With r2SCAN+D3(BJ), we obtain for HgMgLi2F6 [P4/mmm, No. 123] an electron effective mass of 0.53 m₀. With LDA, we obtain for K2NiF4-type C2S an electron effective mass of 0.59 m₀. Calculations on Pt3Na2O4 [Immm, No. 71] with LAK (remark: doubtful) yield an electron effective mass of 1.89 m₀. With LDA, we obtain for PbCs2Cl2At2 [I4/mmm, No. 139] an electron effective mass of 0.32 m₀.